Simulation summary

At the transition-state theory on r²SCAN+rVV10 level, the reaction SiHCl3(g) + H* → SiHCl2* + HCl(g) (exchange with a surface group; the two bonds swap partners) at a surface Ge atom next to Ge on H-terminated Si(001)-(2×1) (2.36 nm² supercell) (remark: not checked against measurements) shows a log10 of the rate constant of crossing the barrier in s⁻¹ (from the adsorbed state, 800 °C) of 4.6.
According to transition-state theory on rev-vdW-DF2//r²SCAN+rVV10, the etch step (*O)3Si(OH) + HF(g) + H2O(g) → (*O)3SiF + H2O(g) + H2O(g) (HF replacing OH, with H2O as the proton's relay) on amorphous SiO2 surface with 4.1 OH nm⁻² (reactant-state bonds at one Si centre: r(Si–O) = 1.59/1.61/1.64/1.65 Å, cell area = 1.45 nm²) (remark: r2SCAN+rVV10 missed its lab check on barriers; one patch of a glass that a learned potential made; one site of one small amorphous model; the surface is metastable, as it has a lower form) has a log10 of the rate constant of crossing the barrier in s⁻¹ (from the adsorbed state, 25 °C) of -8.2, a log10 of the rate constant of crossing the barrier in s⁻¹ (from the adsorbed state, 250 °C) of 0.3 and a log10 of the rate constant of crossing the barrier in s⁻¹ (from the adsorbed state, 600 °C) of 4.8.